Calculated properties

Calculations on Al on Si's site next to interstitial H in alpha-quartz SiO2 (space group P3221) (net spin 1 μB at charge -1 and 0 μB at charge -2) with DD-r²SCAN (remark: one charge is never the lowest (negative U); the pair isn't bound at some charges; one vibration describes it poorly; such values missed their lab check) yield an electron–phonon coupling strength (Huang–Rhys factor) in charge state -1, from the geometry of charge state -2 of 67, a 1D effective phonon energy ħΩ, charge -1, -1/-2 CCD of 39 meV, an electron–phonon coupling strength (Huang–Rhys factor) in charge state -2, from the geometry of charge state -1 of 35, a 1D effective phonon energy ħΩ, charge -2, -1/-2 CCD of 71 meV and a spectral width of the emission at T = 0 K (h⁺ capture, initial q = -2) of 0.74 eV.